Simulation summary

PBEsol gives tetragonal CaPt₂GaPb (space group P4/nmm, #129) (remark: without LO-TO splitting) a highest-frequency Γ mode without LO–TO splitting of 205 1/cm.